First-principles data

Task: estimate the ωB97M-V//ωB97X-D3(BJ) result for gaseous In(OAc)3 (name: tris(acetato)indium) (remark: not checked against measurements).
Answer: vertical ionization energy 10.65 eV, adiabatic IE with rearrangement upon ionization 9.63 eV, adiabatic electron affinity 0.85 eV and vertical detachment energy (VDE) of the anion 3.07 eV

Task: estimate the ωB97M-V//ωB97X-D3(BJ) result for gaseous RuO4 (name: ruthenium tetroxide) (remark: the double hybrid and the other functionals disagree; may be wrong, to judge by measurements; spin-contaminated).
Answer: vertical ionization energy 12.54 eV

Task: estimate the ωB97M-V//ωB97X-D3(BJ) result for gaseous Ti(vinyl)4 (name: tetravinyltitanium) (remark: not checked against measurements).
Answer: vertical ionization energy 9.32 eV, adiabatic IE with rearrangement upon ionization 4.98 eV, VEA 0.72 eV, adiabatic electron affinity 1.37 eV and vertical detachment energy (VDE) of the anion 1.75 eV

Task: estimate the ωB97M-V//ωB97X-D3(BJ) result for gaseous InMe(NiPr2) (name: (diisopropylamido)(methyl)indium) (remark: not checked against measurements).
Answer: vertical ionization energy 6.78 eV, adiabatic ionization potential 5.52 eV, VEA 0.99 eV, adiabatic electron affinity 1.59 eV and vertical detachment energy (VDE) of the anion 1.86 eV

Q: What does r²SCAN-D4//ωB97X-D3(BJ) give for gaseous Mo(O)EtCl (name: chloro(ethyl)oxomolybdenum) (remark: not checked against measurements; a ground state's spin is unsure)?
A: The vertical ionization energy is 7.37 eV, the adiabatic ionization potential is 7.25 eV, the VEA is 0.56 eV and the EA_ad (rearranged anion structure) is 2.52 eV.

Task: estimate the ωB97M-V//ωB97X-D3(BJ) result for gaseous Hf(MeCp)2Me (name: methylbis(methylcyclopentadienyl)hafnium) (remark: not checked against measurements).
Answer: vertical ionization energy 5.44 eV, adiabatic ionization potential 5.41 eV, adiabatic electron affinity 0.13 eV and vertical detachment energy (VDE) of the anion 0.20 eV

Q: What does r²SCAN-D4//ωB97X-D3(BJ) give for gaseous Rh(NH2)(OAc)2 (name: bis(acetato)(amido)rhodium) (remark: not checked against measurements)?
A: The vertical ionization energy is 7.89 eV, the adiabatic ionization potential is 7.54 eV, the VEA is 0.77 eV, the EA_ad (rearranged anion structure) is 1.90 eV and the vertical detachment energy of the rearranged anion is 2.98 eV.

Task: estimate the PBE0-D3(BJ)//ωB97X-D3(BJ) result for gaseous RhHCl (name: chlorohydridorhodium) (remark: not checked against measurements).
Answer: vertical ionization energy 9.27 eV, adiabatic IE with rearrangement upon ionization 8.02 eV, VEA 1.50 eV and adiabatic electron affinity 2.18 eV

Task: estimate the B2GP-PLYP-D3(BJ)//ωB97X-D3(BJ) result for gaseous PdO (name: palladium monoxide) (remark: not checked against measurements).
Answer: vertical ionization energy 9.06 eV and adiabatic ionization potential 9.00 eV

Q: What does CCSD(T)//ωB97X-D3(BJ) give for gaseous LaOBr (name: bromooxolanthanum) (remark: not checked against measurements)?
A: The vertical ionization energy is 9.25 eV, the adiabatic ionization potential is 9.21 eV, the VEA is 1.02 eV, the adiabatic electron affinity is 1.07 eV and the vertical detachment energy (VDE) of the anion is 1.13 eV.

Q: What does PBE0-D3(BJ)//ωB97X-D3(BJ) give for gaseous Ru(O2CH)2 (name: bis(formato)ruthenium) (remark: not checked against measurements)?
A: The vertical ionization energy is 8.71 eV, the adiabatic ionization potential is 8.52 eV and the VEA is 1.16 eV.

Q: What does PBE0-D3(BJ)//ωB97X-D3(BJ) give for gaseous MoClI (name: chloroiodomolybdenum) (remark: not checked against measurements)?
A: The vertical ionization energy is 8.44 eV, the adiabatic ionization potential is 8.36 eV and the adiabatic electron affinity is 2.62 eV.

Task: estimate the ωB97M-V//ωB97X-D3(BJ) result for gaseous TiCl(OH) (name: chloro(hydroxo)titanium) (remark: not checked against measurements).
Answer: vertical ionization energy 7.67 eV, adiabatic ionization potential 7.42 eV, VEA 0.86 eV, adiabatic electron affinity 0.92 eV and vertical detachment energy (VDE) of the anion 0.92 eV

Q: What does ωB97M-V//ωB97X-D3(BJ) give for gaseous MoCp(CO)2 (name: dicarbonyl(cyclopentadienyl)molybdenum) (remark: spin-contaminated)?
A: The vertical ionization energy is 7.07 eV.

Q: What does r²SCAN-D4//ωB97X-D3(BJ) give for gaseous WO2F (name: fluorodioxotungsten) (remark: not checked against measurements)?
A: The vertical ionization energy is 10.36 eV, the adiabatic ionization potential is 9.72 eV, the VEA is 2.17 eV, the adiabatic electron affinity is 2.32 eV and the vertical detachment energy (VDE) of the anion is 2.44 eV.

Task: estimate the r²SCAN-D4//ωB97X-D3(BJ) result for gaseous RhBr2 (name: rhodium dibromide) (remark: not checked against measurements).
Answer: vertical ionization energy 9.23 eV, VEA 3.19 eV, adiabatic electron affinity 3.27 eV and vertical detachment energy (VDE) of the anion 3.34 eV

Q: What does B2GP-PLYP-D3(BJ)//ωB97X-D3(BJ) give for gaseous Ga(O)H (name: hydridooxogallium) (remark: not checked against measurements)?
A: The vertical ionization energy is 10.21 eV, the adiabatic ionization potential is 9.98 eV, the adiabatic electron affinity is 0.66 eV and the vertical detachment energy (VDE) of the anion is 1.53 eV.

Q: What does PBE0-D3(BJ)//ωB97X-D3(BJ) give for gaseous MoClBr4 (name: tetrabromochloromolybdenum) (remark: not checked against measurements)?
A: The vertical ionization energy is 8.90 eV, the VEA is 3.43 eV, the adiabatic electron affinity is 4.13 eV and the vertical detachment energy (VDE) of the anion is 4.16 eV.

Q: What does CCSD(T)//ωB97X-D3(BJ) give for gaseous ZnMe(OEt) (name: ethoxo(methyl)zinc) (remark: not checked against measurements)?
A: The vertical ionization energy is 9.44 eV and the adiabatic ionization potential is 9.08 eV.

Task: estimate the ωB97M-V//ωB97X-D3(BJ) result for gaseous Zn(SH) (name: (sulfanyl)zinc) (remark: not checked against measurements).
Answer: vertical ionization energy 8.17 eV, adiabatic ionization potential 8.11 eV, VEA 1.56 eV, adiabatic electron affinity 1.76 eV and vertical detachment energy (VDE) of the anion 2.01 eV

Q: What does PBE0-D3(BJ)//ωB97X-D3(BJ) give for gaseous ZnMe(iPr) (name: isopropyl(methyl)zinc)?
A: The vertical ionization energy is 8.41 eV.

Task: estimate the CCSD(T)//ωB97X-D3(BJ) result for gaseous SiMeCl3 (name: trichloro(methyl)silane) (remark: not checked against measurements).
Answer: vertical ionization energy 11.73 eV, adiabatic ionization potential 10.80 eV and vertical detachment energy (VDE) of the anion 2.43 eV

Q: What does B2GP-PLYP-D3(BJ)//ωB97X-D3(BJ) give for gaseous GaMe(CF3) (name: methyl(trifluoromethyl)gallium) (remark: not checked against measurements)?
A: The vertical ionization energy is 8.15 eV, the adiabatic ionization potential is 6.98 eV, the VEA is 1.31 eV, the adiabatic electron affinity is 1.84 eV and the vertical detachment energy (VDE) of the anion is 2.24 eV.

Q: What does ωB97M-V//ωB97X-D3(BJ) give for gaseous SiI3 (name: triiodosilyl radical) (remark: not checked against measurements)?
A: The vertical ionization energy is 7.99 eV, the VEA is 2.42 eV, the adiabatic electron affinity is 3.35 eV and the vertical detachment energy (VDE) of the anion is 3.77 eV.

Task: estimate the ωB97M-V//ωB97X-D3(BJ) result for gaseous Sn(OH) (name: hydroxotin) (remark: not checked against measurements).
Answer: vertical ionization energy 6.87 eV, adiabatic ionization potential 6.68 eV, VEA 0.69 eV, adiabatic electron affinity 0.79 eV and vertical detachment energy (VDE) of the anion 0.86 eV

Task: estimate the B2GP-PLYP-D3(BJ)//ωB97X-D3(BJ) result for gaseous TiMe3 (name: trimethyltitanium) (remark: not checked against measurements).
Answer: vertical ionization energy 7.29 eV, adiabatic ionization potential 6.86 eV and VEA 0.23 eV

Q: What does PBE0-D3(BJ)//ωB97X-D3(BJ) give for gaseous SnCl4(OMe2) (name: tetrachloro(dimethyl ether)tin) (remark: not checked against measurements)?
A: The vertical ionization energy is 10.50 eV, the ionization energy (adiabatic, cation in loosely held pieces) is 9.54 eV, the VEA is 1.14 eV, the adiabatic electron affinity (AEA) with the anion as a loose complex of fragments is 2.37 eV and the vertical detachment energy of the anion (weakly bound fragments) is 3.48 eV.

Task: estimate the PBE0-D3(BJ)//ωB97X-D3(BJ) result for gaseous CuCp(PH3) (name: (cyclopentadienyl)(phosphine)copper) (remark: not checked against measurements).
Answer: vertical ionization energy 7.31 eV and adiabatic ionization potential 7.13 eV

Q: What does ωB97M-V//ωB97X-D3(BJ) give for gaseous PtMe3(OH) (name: hydroxotrimethylplatinum) (remark: not checked against measurements)?
A: The vertical ionization energy is 8.78 eV, the adiabatic IE with rearrangement upon ionization is 7.73 eV, the VEA is 0.34 eV, the adiabatic electron affinity (AEA) with the anion as a loose complex of fragments is 1.87 eV and the vertical detachment energy of the anion (weakly bound fragments) is 2.69 eV.

Q: What does r²SCAN-D4//ωB97X-D3(BJ) give for gaseous Ru(CO)5 (name: pentacarbonylruthenium) (remark: not checked against measurements)?
A: The vertical ionization energy is 8.68 eV, the adiabatic ionization potential is 7.79 eV, the adiabatic electron affinity is 1.01 eV and the vertical detachment energy (VDE) of the anion is 2.18 eV.

Q: What does r²SCAN-D4//ωB97X-D3(BJ) give for gaseous Mg(vinyl)2 (name: divinylmagnesium) (remark: not checked against measurements)?
A: The vertical ionization energy is 8.34 eV, the adiabatic ionization potential is 8.13 eV, the adiabatic electron affinity is 0.42 eV and the vertical detachment energy (VDE) of the anion is 0.93 eV.

Q: What does ωB97M-V//ωB97X-D3(BJ) give for gaseous Ir(OH)2 (name: dihydroxoiridium) (remark: not checked against measurements; a ground state's spin is unsure; spin-contaminated)?
A: The vertical ionization energy is 9.07 eV, the adiabatic ionization potential is 8.63 eV, the VEA is 1.50 eV and the adiabatic electron affinity is 1.88 eV.